r2SCAN meta-GGA predicts that SrLaAgSe3 (C2/m) has a direction-averaged optical dielectric constant of 6.635 and a directionally averaged long-wavelength refractive index of 2.576.